First-principles data

According to DD-RSH-CAM, a Re-on-Ga substitution in ordered Ga0.75Al0.25P [P-43m] (ordered alloy) (remark: a charge may not be stable) has a highest stable charge of 2 e.

According to DD-RSH-CAM, an Au-on-Ge substitution in cristobalite-like germanium diselenide [I-42d] (remark: a charge may not be stable) has a highest stable charge of 3 e.

At the DD-RSH-CAM level, an Ag-on-Ba substitution in rhombohedral barium titanate (remark: a further charge may be stable; this method missed its lab check) shows a highest stable charge of 1 e and a lowest stable charge of -1 e.

According to r2SCAN+rVV10 with HSE06 band edges, a Mn-on-Mg substitution in ordered Mg0.5Zn0.5Se [P-4m2] (ordered alloy) (remark: this method missed its lab check) has a highest stable charge of 1 e and a lowest stable charge of 0.00 e.

According to hybrid DFT (HSE06), an Er-on-Zn substitution in ordered Mg0.5Zn0.5O [Pmc2_1] (ordered alloy) (remark: a further charge may be stable; this method missed its lab check) has a highest stable charge of 1 e and a lowest stable charge of 0.00 e.

At the r2SCAN+rVV10 with HSE06 band edges level, Li at an interstitial site in 3R-molybdenum disulfide (remark: a lower state may be missing) shows a highest stable charge of 1 e and a lowest stable charge of 0.00 e.

At the hybrid DFT (HSE06) level, Cl at an interstitial site in cubic lanthanum oxide (remark: a lower state may be missing; a further charge may be stable; this method missed its lab check) shows a highest stable charge of 1 e.

At the r2SCAN+rVV10 with HSE06 band edges level, Re on Cd's site in zinc-blende CdTe [F-43m] (remark: a further charge may be stable) shows a highest stable charge of 2 e and a lowest stable charge of 0.00 e.

At the hybrid DFT (HSE06) level, B on Sn's site in Zn2SnO4 [P4122] (remark: the carriers may be the host's own; a charge may not be stable; not checked against measurements) shows a highest stable charge of 3 e.

According to DD-RSH-CAM, Zr on Zn's site in MgZn3Se4 [P-43m] (an ordered alloy) has a highest stable charge of 2 e and a lowest stable charge of 0.00 e.

According to DD-RSH-CAM, a Mg-on-Si substitution in HfSiO4 (hafnium silicate) [I4_1/amd] (remark: a further charge may be stable) has a highest stable charge of 2 e and a lowest stable charge of -2 e.

According to DD-RSH-CAM, Li on Ga's site in GaAl3P4 [P-43m] (an ordered alloy) (remark: a charge may not be stable) has a highest stable charge of 4 e.

According to hybrid DFT (HSE06), a Ni-on-Ge substitution in ordered GeSe0.25S0.75 [P-1] (alloy with ordered site occupancy, 2i crystallographic site with 3 adjacent sulfur atoms, 2.44 Å away on average) (remark: this method missed its lab check) has a highest stable charge of 0.00 e and a lowest stable charge of -1 e.

At the hybrid DFT (HSE06) level, Ga on Bi's site in BiSbTe3 [P2/m] (an ordered alloy) (remark: a further charge may be stable; a charge may not be stable; this method missed its lab check) shows a highest stable charge of 0.00 e.

According to r2SCAN with HSE06 band edges, a Nb-on-Zn substitution in ordered ZnSe0.25S0.75 [P-43m] (ordered alloy) has a highest stable charge of 3 e and a lowest stable charge of 0.00 e.

At the r2SCAN+rVV10 with HSE06 band edges level, Te on As's site in In3AlAs4 [P-43m] (an ordered alloy) (remark: this method missed its lab check) shows a highest stable charge of 1 e and a lowest stable charge of 0.00 e.

According to r2SCAN with HSE06 band edges, a Na-on-Nb substitution in B-niobium pentoxide [C2/c] (remark: a further charge may be stable) has a highest stable charge of 0.00 e and a lowest stable charge of -4 e.

At the hybrid DFT (HSE06) level, Re on Zn's site in zinc-blende ZnS [F-43m] (remark: a charge may not be stable) shows a highest stable charge of 3 e and a lowest stable charge of -1 e.

At the hybrid DFT (HSE06) level, a Ba-on-In substitution in wurtzite indium nitride (remark: a charge may not be stable; a further charge may be stable; this method missed its lab check) shows a highest stable charge of 0.00 e and a lowest stable charge of -1 e.

According to DD-RSH-CAM, Ca on Al's site in zinc-blende AlP [F-43m] (remark: this method missed its lab check) has a highest stable charge of 1 e and a lowest stable charge of -1 e.

At the r2SCAN with HSE06 band edges level, a Cd-on-Al substitution in YAG (YAG) [Ia-3d] (16a site, CN = 6 (O), d_avg = 1.92 Å) (remark: a further charge may be stable; this method missed its lab check) shows a highest stable charge of 0.00 e and a lowest stable charge of -1 e.

According to r2SCAN with HSE06 band edges, La on Zn's site in MgZn7Se8 [F-43m] (an ordered alloy, on the 4b site with 4 Se neighbours at a mean 2.47 Å) (remark: this method missed its lab check) has a highest stable charge of 1 e and a lowest stable charge of 0.00 e.

According to r2SCAN+rVV10 with HSE06 band edges, Mg at an interstitial site in galena (lead sulfide) (remark: a further charge may be stable; a lower state may be missing; this method missed its lab check) has a highest stable charge of 2 e and a lowest stable charge of 0.00 e.

At the r2SCAN with HSE06 band edges level, a Re-on-Ca substitution in cubic calcium fluoride (remark: a further charge may be stable; the carriers may be the host's own; a charge may not be stable) shows a highest stable charge of 4 e.